DFT results

At the PBEsol on r2SCAN geometries level, Rh in an interstitial position (Rh_i) in zirconium boride (space group P6/mmm, No. 191) (remark: not checked against measurements; may not be converged with the cell's size; it pushes an atom of B off its site) shows a heat of solution of Rh from bulk rhodium of 7.67 eV.
At the r2SCAN meta-GGA level, an O atom (bonded to 1 In and 2 Ga; 2.88 Å from the defect) at an O vacancy (charge +2; the missing O was bonded to 3 Ga; nearest metals Ga at 2.1 Å, Ga at 2.3 Å, Ga at 2.7 Å, Ga at 2.7 Å and Ga at 3.8 Å) in amorphous In-Ga mixed oxide with a molar In-to-Ga ratio of 1:5 (remark: not checked against measurements; a learned potential made the glass; without the cell's charged background, about 0.2 eV higher per unit of positive charge; with the core hole its sign may differ) shows a ΔEB(O 1s, initial state) with respect to the pristine-film O average of 0.05 eV and an O 1s binding energy shift in the initial-state approximation, relative to the same atom without the defect of 0.29 eV.
At the ωB97X-D3(BJ) level, the abstraction (EtCp)Rh(CO)2 + CH3 → Rh(cyclo[C(CH2CH2)CHCHCHCH])(CO)2 + CH4 in the gas phase shows a net atomic charge of Rh in the first product by Hirshfeld partitioning of 0.21 e, a d(C–H) of the new bond in the second product of 1.10 angstrom, a Mayer bond order (MBO) of the newly formed C–H bond in the second product of 1.00 and a q(C) (Hirshfeld, second product) of -0.17 e.
According to PBEsol on r2SCAN geometries, Fe migration by the interstitial mechanism in TiSi2 (space group Cmcm) (axes a < c < b) (remark: not checked against measurements; a structure wasn't relaxed in its final electronic state) has a migration energy along [100] of 3.82 eV, an in-plane (010) migration barrier, upper bound of 4.06 eV, an upper limit on the migration energy for diffusion in all three dimensions of 4.06 eV and a formation energy of the highest transition state for Fe migration, referenced to bulk Fe of 3.79 eV.